Crystal  System  Functional  Remark  Molecular adsorption energy (negative if bound) [eV]
clean (110) surface of tungsten  dichlorobis(cyclopentadienyl)hafnium adsorbed, 1.13 nm² of surface per supercell  RPBE//r2SCAN+rVV10  not checked against measurements; the adsorbed molecule has a nearly broken bond  0.66
amorphous Al2O3 with 7.2 OH per nm²  (cyclopentadienyl)trimethoxohafnium adsorbed, 1.11 nm² cell  optB88-vdW//r2SCAN+rVV10  not checked against measurements; one patch of a glass that a learned potential made; the slab has a lower form  -1.97
dehydrated a-SiO$_2$ (1.4 free OH nm⁻², strained and exposed Si)  SiH3Cl adsorbed, 1.45 nm² of surface per supercell  rev-vdW-DF2//r2SCAN+rVV10  not checked against measurements; one patch of a glass that a learned potential made; the slab has a lower form  -0.43
clean (0001) surface of ruthenium  (cyclopentadienyl)tris(dimethylamido)hafnium adsorbed on a full inhibitor layer of 2,2,6,6-tetramethyl-3,5-heptanedione (enol) (bound by Hthd → C11H19O2* + ½ H2; 1.9 per nm²), 1.57 nm² of surface per supercell  rev-vdW-DF2//r2SCAN+rVV10  not checked against measurements  -0.60
Cu(100), with half a layer of Cl in fourfold hollows (c(2×2))  butanethiol adsorbed, 1.01 nm² of surface per supercell  RPBE//r2SCAN+rVV10  not checked against measurements  0.29
clean TiN (100) facet  1,2-ethanedithiol adsorbed, 1.16 nm² of surface per supercell  RPBE//r2SCAN+rVV10  not checked against measurements; its electronic state is in doubt  0.04
amorphous Si$_3$N$_4$ with 4.3×10¹⁴ cm⁻² NH$_2$ and 4.3×10¹⁴ cm⁻² NH  tetrakis(dimethylamido)hafnium adsorbed on a full inhibitor layer of CF3COOH (bound by CF3COOH + NH2* → C2O2F3* + NH3; 3.4 per nm²), 1.16 nm² of surface per supercell  r2SCAN+rVV10  not checked against measurements; one patch of a glass that a learned potential made; the slab has a lower form  -0.87
clean (110) surface of molybdenum  bis(cyclopentadienyl)dihydridomolybdenum adsorbed on a full inhibitor layer of aniline (bound by aniline → C6H6N* + ½ H2; 2.6 per nm²), less one molecule per cell,, 1.54 nm² of surface per supercell  r2SCAN+rVV10  not checked against measurements  -2.22